YbCdGe (No. 189); PBEsol, quasi-harmonic to first order; DFT-PBEsol average linear TEC in the range 300–1000 K: 18.1 ppm/°C; average linear thermal expansion coefficient at 300 K (PBEsol): 17.5 ppm/°C; Grüneisen γ (PBEsol, 300 K): 1.72
LaAlSn2 (No. 63); r2SCAN meta-GGA; resistivity ρ at 300 K: 35.4 micro-ohm cm
Li4Ge4Te3Se3 (No. 8); r²SCAN+rVV10 (remark: without LO-TO splitting); highest Γ-point phonon frequency: 390 cm^-1
UMoB2 (No. 62); r2SCAN meta-GGA; maximum local magnetic moment: 1.46 μB; μ0M: 0.00 T; magnitude of the spin polarisation of the Fermi-level density of states: 0.0 %; min(E_non-FM) − EFM: -11.8 meV per magnetic atom
CsBiTe4 (No. 125); r²SCAN+rVV10; atomic volume: 38.3 A^3/atom
AlGeSbTe (No. 156); HSE06 hybrid DFT; calculated energy band gap: 1.24 eV
TiRh (No. 123); r2SCAN meta-GGA (remark: the magnetic order is undecided); maximum local magnetic moment: 0.28 μB; μ0M: 0.00 T; magnitude of the spin polarisation of the Fermi-level density of states: 0.0 %; min(E_non-FM) − EFM: -2 meV per magnetic atom
Zr3CN2 (No. 164); r2SCAN meta-GGA; net magnetic moment μ: 0.00 Bohr magnetons per atom
CsZnH3 (No. 71); G0W0 from r²SCAN (with r²SCAN's spin-orbit coupling added); calculated G0W0+SOC direct band gap: 6.61 eV; calculated Eg,dir − Eg (G0W0+SOC): 0.26 eV
Sn3SF4 (No. 146); r2SCAN meta-GGA; maximum phonon frequency ω_max at the Gamma point (no NAC): 424 cm^-1
rhombohedral diantimony triselenide; r²SCAN+D4; crystallographic density Dx: 5.83 g/cm3; ΔE vs. competing phases: 19 meV atom⁻¹ [measured: Sb2Se3 (orthorhombic, Pnma): density = 5.8 g/cm³]
RbI2 (P-1); r2SCAN meta-GGA; electron effective mass for density of states calculations: 2.74 m₀; electron effective mass in the lightest direction: 0.09 m₀; splitting between the lowest and next conduction bands at the conduction band minimum: 0.13 eV; valence-band DOS effective mass: 4.03 m₀; hole effective mass in the lightest direction: 1.10 m₀; splitting between the top two valence bands at the VBM: 0.07 eV